GGA-PBEsol run on Rh₆Os₃NbTa₂ (space group #12) finished: calculated electronic band gap = 0.00 eV
r²SCAN+SOC run on FePb (space group P6/mmm) finished: DOS within ~0.2 eV of E_F = 0.546 states/eV per atom, max. atomic spin moment m_s = 2.849 μB, highest atom-resolved orbital moment m_L in absolute value = 0.085 μB
GGA-PBEsol run on BaSrAg2Sb2 (space group P-3m1) (remark: without LO-TO splitting) finished: maximum zone-center phonon frequency (no LO-TO splitting) = 157 cm⁻¹
HSE run on BaPt2Cu4 (space group I4/mmm) finished: elastic stiffness constant C33 = 211.5 GPa, elastic stiffness constant C44 = 30.77 GPa, polycrystalline Poisson's ratio ν (Hill average) = 0.345, longitudinal wave speed c_L in a polycrystal = 3.762 km s⁻¹, polycrystalline transverse sound velocity = 1.831 km s⁻¹, Debye temperature from elastic constants = 240.0 K